DFT results

DFT (PBEsol) run on Ta2TiW5 [Pmm2] finished: elastic-constant Debye temperature TD = 292.2 K
DFT (PBEsol) run on MgSbSe2Br [C2/m] finished: elastic-constant Debye temperature TD = 225.6 K
PET-OMat-S (machine-learned potential) run on MnRhPtAu [Pmmm] finished: elastic-constant Debye temperature TD = 284.1 K
MACE-MPA-0 (machine-learned potential) run on HgIn2SnI4 [C2/m] finished: elastic-constant Debye temperature TD = 95.96 K
DFT (PBEsol) run on LaSbO4 [I41/a] finished: elastic-constant Debye temperature TD = 301.5 K
DFT (PBEsol) run on TlAu2Sb [R-3m] finished: elastic-constant Debye temperature TD = 111.3 K
DFT (PBEsol) run on WRuIr2 [P4/mmm] finished: elastic-constant Debye temperature TD = 474.3 K
DFT (PBEsol) run on Cs2CaCdSb2 [P-4m2] finished: elastic-constant Debye temperature TD = 147.5 K
hybrid DFT (HSE06) run on CsRbLi2S2 [P4mm] finished: elastic-constant Debye temperature TD = 231.2 K
DFT (PBEsol) run on CsNa2I3 [P-3m1] finished: elastic-constant Debye temperature TD = 129.8 K
DFT (PBEsol) run on WMo2Pt [Ama2] finished: elastic-constant Debye temperature TD = 346.3 K
HISS run on SrHfPd2 [P4/mmm] finished: elastic-constant Debye temperature TD = 225.3 K